Simulation summary

At the GGA-PBEsol level, the CaNi₂SiAs(100) surface in I4mm, #107 (4.0 Å thick film) shows a vacuum work function of 4.1 eV. At the optB88-vdW level, Au_Rh in Zr₄RhCu₃ in R3̄m, #166 (1-in-4 replacement) (remark: doubtful: it includes the strain energy of another functional's geometry) shows an energy of substitution of 0.9 eV. According to HSE, CaRu₂BSn₂ in P4/mmm, #123 has a calculated electronic band gap of 0.0 eV. At the PET-OMAD-S+D3(BJ) (machine-learned potential) level, a neutral N vacancy in BaCuN in P42/mmc (24-atom cell, from the pure elements) shows an energy of formation of 2.1 eV. At the r²SCAN level, the Fe₂Zr₃Si₄(010) surface in C2/m, #12 (3.9 Å thick film) shows a vacuum work function of 3.7 eV. According to HSE, B20 PtAl in P213 has an average DOS within approximately ±0.4 eV of the Fermi level of 0.192 states/eV per atom. At the r²SCAN level, the Y₃PtGa₃Sn₂(101̄0) surface in P6̄2m, #189 (12.5 Å thick film) shows a specific surface energy of 0.7 J/m². According to r²SCAN, Si substituting for V in α-Cu3V2O8 in P-1 (1 in 4) has a lattice constant a of 5.021 angstrom, a b of 5.366 angstrom, a c-axis lattice parameter of 6.435 angstrom, an average of the 4 shortest interatomic distances from the doping site of 1.642 angstrom and a per-atom volume change ΔV/V0 of -3.287 %. According to r²SCAN, a neutral Al vacancy (site 2 of 2) in ScZr12Al3 in P4/mmm (32-atom cell) has an average DOS within approximately ±0.4 eV of the Fermi level of 1.049 states/eV per atom. According to r²SCAN, ordered AgInSe₀.₅Te₁.₅ in C2, #5 has a calculated maximum gap around the Fermi energy of 0.494 eV and a calculated energy separation between the highest filled and lowest empty states of 0.494 eV. At the DFT-LDA level, the TiV₂Mn(100) surface in Immm, #71 (4.4 Å thick film) (remark: doubtful: it includes the strain energy of another functional's geometry) shows a specific surface energy of 3.0 J/m². At the HSE level, the K₂HF(101̄0) surface in R3̄m, #166 (6.7 Å thick film) shows a film thickness (nucleus to nucleus) of 6.860 angstrom and a separation of the closest pair of atoms of 2.437 angstrom. According to r2SCAN+SOC, the PtAu(100) surface in Cmmm, #65 (6.9 Å thick film) has an average DOS within approximately ±0.2 eV of the Fermi level of 0.703 states/eV per atom. At the r²SCAN level, the (101) surface of Si4C in I41/amd (10.4 Å film) shows a specific surface energy of 1.2 J/m². According to DFT-LDA, the Pb₂HgS₃(100) surface in C2/m, #12 (6.0 Å thick film) has an electron affinity of 4.7 eV. According to r²SCAN, Ca_Y in C14 YOs₂ in P6₃/mmc, #194 (dopant: Ca, 8.33%) has an average DOS within approximately ±0.4 eV of the Fermi level of 0.872 states/eV per atom. According to SevenNet-l3i5 (machine-learned potential), Nb₂CrMn₃Ru₆ in C2/m, #12 has an atomic volume of 14 Å3/atom. At the vdW-DF level, a (100) film of MgAg2Cu (about 10 Å thick ({110} on the underlying tetragonal axes), with Au for the outermost Ag) shows an average DOS within approximately ±0.2 eV of the Fermi level of 0.329 states/eV per atom. At the HSE level, P substituting for N (next to 1 Y and 5 Zr) in YZr2N3 in I4/mmm (1 in 15) shows an energy of substitution of 2.2 eV. At the HSE level, the Li₂ZnSi(110) surface in F4̄3m, #216 (4.2 Å thick film) (remark: doubtful) shows a vacuum work function of 3.2 eV. At the HSE level, the MgLaCuZn(110) surface in F4̄3m, #216 (4.9 Å thick film) shows a calculated electronic band gap of 0.0 eV. According to HSE, P_Si (site 1 of 3) in SiO₂ in C2/m, #12 (1-in-12 replacement) has a lattice constant a of 10.36 angstrom, a b of 14.97 angstrom, a c-axis lattice parameter of 8.803 angstrom, an average of the 4 shortest interatomic distances from the doping site of 1.618 angstrom and a per-atom volume change ΔV/V0 of -2.730 %. At the r2SCAN+D3(BJ) level, ordered Ga₂Si₀.₅Ge₀.₅Se in I4̄, #82 shows an energy relative to the composition-weighted average of Ga₂GeSe and Ga₂SiSe in their I4̄2d forms of 0.201 meV atom⁻¹. At the MS-PBEl level, neutral V_Fe (site 4 of 4) in Fe₁₅Ni in Pm3̄m, #221 (32-atom host supercell, Ni-rich regime) (remark: doubtful: it includes the strain energy of another functional's geometry) shows an energy of formation of 2.2 eV.